First-principles data

According to r2SCAN+rVV10 with HSE06 band edges, P212121 Rb2S5(001) on P63mc CdS(10-10) has a valence offset (film less substrate) of 0.25 eV and a conduction offset (film less substrate) of 0.82 eV.
According to r2SCAN+rVV10, tetragonal AgInSe2 (103) deposited on chalcopyrite CuInTe2 (103) (remark: not checked against measurements) has a valence offset (film less substrate) of -0.71 eV and a conduction offset (film less substrate) of -0.65 eV.
At the r2SCAN+rVV10 with HSE06 band edges level, hexagonal AcBr3 (10-10) deposited on β-FeSi2 (010) shows a valence offset (film less substrate) of -2.43 eV and a conduction offset (film less substrate) of 0.87 eV.
At the r2SCAN+rVV10 with HSE06 band edges level, antifluorite Mg2Si (111) deposited on tetragonal AgGaS2 (110) shows a valence offset (film less substrate) of 1.05 eV and a conduction offset (film less substrate) of -0.69 eV.
According to r2SCAN+rVV10 with HSE06 band edges, rhombohedral KTbS2 (10-14) deposited on tetragonal Cu2ZnSiTe4 (001) (remark: 4f levels left out) has a valence offset (film less substrate) of -1.70 eV and a conduction offset (film less substrate) of 0.56 eV.
According to r2SCAN+rVV10 with HSE06 band edges, tetragonal NdOBr (001) deposited on orthorhombic FeP2 (101) (remark: 4f levels left out) has a valence offset (film less substrate) of -2.36 eV and a conduction offset (film less substrate) of 1.52 eV.
At the r2SCAN+rVV10 with dielectric-dependent hybrid r2SCAN band edges level, F-43m ZnTe(100) on I-42d CdSnAs2(100), fit 3 (remark: not checked against measurements) shows a valence offset (film less substrate) of -0.60 eV and a conduction offset (film less substrate) of 1.52 eV.
According to r2SCAN+rVV10 with HSE06 band edges, Pmc21 ScAlN2(010) [wurtzite (10-10)] on Fm-3m KI(100) has a valence offset (film less substrate) of 1.79 eV and a conduction offset (film less substrate) of 1.29 eV.
According to r2SCAN+rVV10 with HSE06 band edges, rhombohedral KDyS2 (0001) deposited on monoclinic V2O5 (001) (remark: 4f levels left out) has a valence offset (film less substrate) of 2.12 eV and a conduction offset (film less substrate) of 2.45 eV.
At the HSE06 level, cubic ZnS (110) deposited on cuprite Cu2O (110) (remark: this method missed its lab check) shows a valence offset (film less substrate) of -1.44 eV and a conduction offset (film less substrate) of 0.02 eV.
According to r2SCAN+rVV10 with HSE06 band edges, cubic Si (100) deposited on rock-salt MgO (100) has a valence offset (film less substrate) of 3.17 eV and a conduction offset (film less substrate) of -2.41 eV.
According to r2SCAN+rVV10 with HSE06 band edges, rhombohedral BaSnF6 (10-10) deposited on cubic BaTe (100) has a valence offset (film less substrate) of -6.67 eV and a conduction offset (film less substrate) of -0.96 eV.
At the r2SCAN+rVV10 with HSE06 band edges level, TiO2 (100) (P4_2/mnm) deposited on chalcopyrite CaGeN2 (110) shows a valence offset (film less substrate) of -2.00 eV and a conduction offset (film less substrate) of -2.63 eV.
According to r2SCAN+rVV10 with HSE06 band edges, orthorhombic antiperovskite Ba3GeO (010) deposited on Ruddlesden-Popper Ba2ZrS4 (001) has a valence offset (film less substrate) of 1.80 eV and a conduction offset (film less substrate) of 1.02 eV.
At the r2SCAN+rVV10 with HSE06 band edges level, tetragonal ZnSiAs2 (100) deposited on hexagonal CuAlO2 (10-10) shows a valence offset (film less substrate) of 1.24 eV and a conduction offset (film less substrate) of -0.57 eV.
At the r2SCAN+rVV10 with HSE06 band edges level, F-43m CuBr(110) on P-4m2 AlInP2(112) [zincblende (110)], fit 2 (remark: not checked against measurements) shows a valence offset (film less substrate) of -0.09 eV and a conduction offset (film less substrate) of -0.09 eV.
According to r2SCAN+rVV10 with HSE06 band edges, scheelite CaWO4 (101) deposited on trigonal Sm2O2S (0001) (remark: 4f levels left out) has a valence offset (film less substrate) of -1.86 eV and a conduction offset (film less substrate) of -0.21 eV.
According to r2SCAN+rVV10 with HSE06 band edges, cubic ZnS (110) deposited on tetragonal InGaP2 (001) [zincblende (100)] has a valence offset (film less substrate) of -0.87 eV and a conduction offset (film less substrate) of 0.76 eV.
At the r2SCAN+rVV10 with HSE06 band edges level, F-43m CdSe(110) on Ia-3 Lu2O3(110) shows a valence offset (film less substrate) of 1.66 eV and a conduction offset (film less substrate) of -2.66 eV.
At the r2SCAN+rVV10 with HSE06 band edges level, hexagonal MoTe2 (0001) deposited on rhombohedral YI3 (0001) shows a valence offset (film less substrate) of 1.55 eV and a conduction offset (film less substrate) of -0.62 eV.
According to r2SCAN+rVV10 with HSE06 band edges, hexagonal CaIn2P2 (0001) deposited on tetragonal Ag2BaGeS4 (100) has a valence offset (film less substrate) of 0.66 eV and a conduction offset (film less substrate) of 0.17 eV.
At the r2SCAN+rVV10 with HSE06 band edges level, orthorhombic Rb2P3 (011) deposited on tetragonal K2HgO2 (001) shows a valence offset (film less substrate) of 1.46 eV and a conduction offset (film less substrate) of -0.47 eV.
At the r2SCAN+rVV10 with dielectric-dependent hybrid r2SCAN band edges level, chalcopyrite ZnSnSb2 (101) deposited on chalcopyrite AgAlTe2 (101), fit 2 (remark: this method missed its lab check) shows a valence offset (film less substrate) of 0.64 eV and a conduction offset (film less substrate) of -1.33 eV.
At the r2SCAN+rVV10 with HSE06 band edges level, cubic Mg3NF3 (100) deposited on tetragonal InGaP2 (100) [zincblende (110)] shows a valence offset (film less substrate) of -1.46 eV and a conduction offset (film less substrate) of 2.24 eV.
According to r2SCAN+rVV10 with HSE06 band edges, tetragonal PdSe (001) deposited on PbFCl-type CaHBr (001) has a valence offset (film less substrate) of 2.30 eV and a conduction offset (film less substrate) of -1.94 eV.
At the r2SCAN+rVV10 with dielectric-dependent hybrid r2SCAN band edges level, tetragonal Ga2AsP (112) [zincblende (110)] deposited on tetragonal CuInS2 (110), fit 2 (remark: not checked against measurements) shows a valence offset (film less substrate) of 0.20 eV and a conduction offset (film less substrate) of 0.89 eV.
According to r2SCAN+rVV10 with HSE06 band edges, monoclinic HfZrO4 (001) [ferroelectric hafnia (100)] deposited on orthorhombic Ca2Si (001) has a valence offset (film less substrate) of -4.80 eV and a conduction offset (film less substrate) of 0.24 eV.
At the r2SCAN+rVV10 with HSE06 band edges level, orthorhombic Sr2PdO3 (001) deposited on hexagonal GaS (0001) shows a valence offset (film less substrate) of 1.26 eV and a conduction offset (film less substrate) of 1.01 eV.
At the HSE06 level, I-42d CuAlSe2(103) on I-42d AgGaS2(103), fit 2 (remark: not checked against measurements) shows a valence offset (film less substrate) of 0.59 eV and a conduction offset (film less substrate) of 0.61 eV.
At the HSE06 level, I-42d ZnSnP2(110) on I-42d ZnSnAs2(110) (remark: not checked against measurements) shows a valence offset (film less substrate) of -0.45 eV and a conduction offset (film less substrate) of 0.61 eV.
At the r2SCAN+rVV10 with HSE06 band edges level, cubic MgS (100) deposited on rhombohedral Ba2NF (10-14) shows a valence offset (film less substrate) of -1.69 eV and a conduction offset (film less substrate) of 0.31 eV.
At the r2SCAN+rVV10 with HSE06 band edges level, hexagonal AlN (0001)A deposited on trigonal SnS2 (0001) shows a valence offset (film less substrate) of -1.56 eV and a conduction offset (film less substrate) of 1.80 eV.